| crystal | case | theory | remark | change in work function on coating [eV] |
|---|---|---|---|---|
| clean W(110) single-crystal surface | ordered monolayer of the sulfonic acid C10H5F17O3S (R-SO3H → RSO3* + ½ H2, R = 1H,1H,2H,2H-perfluorodecyl), surface density 3.54 molecules per nm², 1 in each cell | BEEF-vdW on rev-vdW-DF2 geometries | this kind of calculation missed its lab check; such changes were mostly too negative | -1.05 |
| clean Mo(110) single-crystal surface | ordered monolayer of the phosphonic acid C11H23O3P (R-PO(OH)2 → RPO3H* + ½ H2, R = undec-10-enyl), surface density 4.09 molecules per nm², 2 in each cell | optB88-vdW on rev-vdW-DF2 geometries | this kind of calculation missed its lab check; such changes were mostly too negative; noisy by about 0.05 eV | -2.26 |